Simulation summary

Crystal & System & Method & Remark & ΔE‡ (from the adsorbed state) [eV] & Transition state energy with respect to the isolated reactants [eV] & E$_b$,rev referenced to the adsorbed products [eV] \\
\hline
OH-terminated α-cristobalite SiO$_2$(101), 4.9 single SiOH/nm² & reaction O-GaMe2* + H2O + H2O → O-GaMe(OH)* + CH4 + H2O (co-reactant's ligand exchange; following O-H* + GaMe3 → O-GaMe2* + CH4; the grafted Ga is bonded to one O and one OH of the surface), 1.63 nm² surface cell & r2SCAN+rVV10 & this method missed its lab check on barriers & 1.19 & -0.41 & 1.83 \\